Calculations on MgHf4Zr5 (#123) with MACE-MPA-0 (machine-learned potential) yield a stiffness matrix element C44 of 52.83 GPa, an isotropic Poisson ratio (VRH) of 0.329, a longitudinal sound velocity vl (polycrystalline) of 3.695 km/s, a vt (polycrystal) of 1.864 km/s and a Debye characteristic temperature from elastic data of 219.5 K.
Calculations on ordered CdSe0.5Te0.5 (#122) with SevenNet-l3i5 (machine-learned potential) yield a stiffness matrix element C44 of 18.15 GPa, an isotropic Poisson ratio (VRH) of 0.349, a longitudinal sound velocity vl (polycrystalline) of 3.147 km/s, a vt (polycrystal) of 1.515 km/s and a Debye characteristic temperature from elastic data of 158.1 K.